At the LAK level, orthorhombic Sn6SiGeO16 (space group Pmmm, #47) (remark: doubtful: it includes the strain energy of another functional's geometry) shows an energy of mixing from Sn3GeO8 and Sn3SiO8 in the Immm structure of 3.270 meV/atom.